Simulation summary

Within rev-vdW-DF2, the elementary step Zn(C<sub>2</sub>H<sub>5</sub>)(acac)* → Zn(C<sub>2</sub>H<sub>5</sub>)* + acac* over the Cu(111) slab (acac: acetylacetonate) (remark: this method missed its lab check) is found to have an activation energy (E<sub>a</sub>) relative to the adsorbed reactant state of 0.29 eV and an apparent activation barrier, referenced to the gas-phase reactant of -0.90 eV.

Within optB88-vdW//rev-vdW-DF2, the reaction Sc(Me-amd)2* → Sc(Me-amd)* + Me-amd* on Al/Sc-terminated Al3Sc(111) (Me-amd: N,N'-dimethylacetamidinate) (remark: the same calculation in rev-vdW-DF2 missed its lab check) is found to have an activation energy (E<sub>a</sub>) relative to the adsorbed reactant state of 1.11 eV.

Within rev-vdW-DF2, the reaction Ti(CH3)2Cp2* → Ti(CH2)(CH3)Cp2* + H* on Si-terminated C54-TiSi2(111) (remark: this method missed its lab check) is found to have an activation energy (E<sub>a</sub>) relative to the adsorbed reactant state of 0.48 eV and an apparent activation barrier, referenced to the gas-phase reactant of -0.19 eV.

Within RPBE//rev-vdW-DF2, CH<sub>3</sub>C(C)NCCHN* → CH<sub>3</sub>C(C)NC* + HCN* on Al/Co-terminated CoAl(110) is found to have an activation energy (E<sub>a</sub>) relative to the adsorbed reactant state of 1.17 eV.

the reaction CH3NCH2* → CH3NCH* + H* on Si/Ti-terminated Ti5Si3(0001) was studied in r²SCAN+rVV10//rev-vdW-DF2 (remark: the same calculation in rev-vdW-DF2 missed its lab check; run without spin, with rev-vdW-DF2's change with spin added; the program warned about an electronic state), where its activation energy (E<sub>a</sub>) relative to the adsorbed reactant state equals 0.46 eV and its apparent activation barrier, referenced to the gas-phase reactant equals -2.60 eV.

the reaction SiFI2* → SiI2* + F* on Si-terminated hexagonal MoSi2(10-11) was studied in RPBE//rev-vdW-DF2 (remark: an adsorbate has partly split), where its activation energy (E<sub>a</sub>) relative to the adsorbed reactant state equals 0.77 eV.

Within optB88-vdW//rev-vdW-DF2, the decomposition of surface-bound CH<sub>3</sub>N to surface-bound CH<sub>2</sub>N and hydrogen adatom on Ru(0001) (remark: the same calculation in rev-vdW-DF2 missed its lab check) is found to have an activation energy (E<sub>a</sub>) relative to the adsorbed reactant state of 0.79 eV.

SiH<sub>2</sub>Cl(a) → SiHCl(a) + H(a) on the Si-terminated (110) face of Mo<sub>3</sub>Si was studied in RPBE//rev-vdW-DF2, where its activation energy (E<sub>a</sub>) relative to the adsorbed reactant state equals 0.14 eV.

Within optB88-vdW//rev-vdW-DF2, conversion of the ring species cyclo[CCHCH(O)CHCHCH]* to cyclo[CCCH(O)CHCHCH]* with release of H* onto Rh(211) (remark: the same calculation in rev-vdW-DF2 missed its lab check) is found to have an activation energy (E<sub>a</sub>) relative to the adsorbed reactant state of 0.33 eV.

conversion of the ring species cyclo[C(CH<sub>2</sub>CH<sub>3</sub>)CH<sub>2</sub>CH<sub>2</sub>CHCHCH]* to cyclo[C(CH<sub>2</sub>CH<sub>3</sub>)CH<sub>2</sub>CHCHCHCH]* with release of H* onto Mo(111) was studied in r²SCAN+rVV10//rev-vdW-DF2 (remark: the same calculation in rev-vdW-DF2 missed its lab check), where its activation energy (E<sub>a</sub>) relative to the adsorbed reactant state equals 0.31 eV and its apparent activation barrier, referenced to the gas-phase reactant equals -2.60 eV.

CH<sub>3</sub>NCH(ads) → CH<sub>3</sub>N(ads) + CH(ads) on Co(0001) was studied in rev-vdW-DF2 (remark: this method missed its lab check; the barrier may be too low, as DFT didn't follow the whole path), where its activation energy (E<sub>a</sub>) relative to the adsorbed reactant state equals 0.90 eV.

*MoN(CO)<sub>2</sub> → *MoN(CO) + *CO on β-Mo<sub>2</sub>N(001) (Mo/N-terminated) was studied in RPBE//rev-vdW-DF2 (remark: the barrier may be far too high, as the path may not begin at the reactant's lowest pose; the saddle is mainly another motion than the bond's breaking), where its activation energy (E<sub>a</sub>) relative to the adsorbed reactant state equals 0.96 eV.

the formation of surface-bound Al(Me-amd) and C<sub>2</sub>H<sub>5</sub> species from adsorbed Al(Me-amd)(C<sub>2</sub>H<sub>5</sub>) on the Al/Ir-terminated (110) facet of IrAl (Me-amd: N,N'-dimethylacetamidinate) was studied in rev-vdW-DF2 (remark: this method missed its lab check; an earlier saddle may be higher), where its activation energy (E<sub>a</sub>) relative to the adsorbed reactant state equals 0.41 eV.

Within RPBE//rev-vdW-DF2, the reaction SiClF3* → SiF3* + Cl* on Si-terminated NbSi2(10-12) (remark: the reactant is unbound in this method, so this means little) is found to have an activation energy (E<sub>a</sub>) relative to the adsorbed reactant state of 0.71 eV.

the reaction Ir(acac)* → Ir(CH3C(O)CC(CH3)O)* + H* on Ir(111) (acac: acetylacetonate) was studied in rev-vdW-DF2 (remark: this method missed its lab check), where its activation energy (E<sub>a</sub>) relative to the adsorbed reactant state equals 0.90 eV.

the surface reaction cyclo[CH(SiCl)CHCHCHCH](ads) → Cp(ads) + SiCl(ads) on δ-Ni<sub>2</sub>Si(100) with Ni termination (b < a < c setting) was studied in rev-vdW-DF2 (remark: this method missed its lab check), where its activation energy (E<sub>a</sub>) relative to the adsorbed reactant state equals 0.65 eV.